Na2CN2 (Pa-3) by r2SCAN -> net spin moment 0.00 μ_B/atom
AlSbSe3 (Cmc21) by r2SCAN -> electronic contribution to the dielectric constant from r2SCAN 8.75